DFT results

orthorhombic Sn₂Cu₄Y₃Si₂ (space group Immm)
functional: r²SCAN
formation energy: -0.64 eV atom⁻¹

monoclinic OsPb₂Na₂O₆ (space group C2/m)
functional: r²SCAN
formation energy: -1.32 eV atom⁻¹

hexagonal Co₁₁Tm₃B₄ (space group P6/mmm)
functional: r²SCAN
formation energy: -0.33 eV atom⁻¹

Ni5Zn2As (space group I4/mmm)
functional: r²SCAN
formation energy: -0.17 eV atom⁻¹

trigonal PtTlKF₆ (space group P-31c)
functional: r²SCAN
formation energy: -2.08 eV atom⁻¹

Cu3Se2 (space group R3m)
functional: r²SCAN
formation energy: -0.14 eV atom⁻¹
expt.: Cu3Se2 (P-421m): formation enthalpy = -96.8 kJ/mol (298 K)

monoclinic Pu₂AcTl₃Se₆ (space group C2/m)
functional: r2SCAN+rVV10
formation energy: -1.47 eV atom⁻¹

V2FeRh3 (space group Cmmm)
functional: r²SCAN
formation energy: -0.39 eV atom⁻¹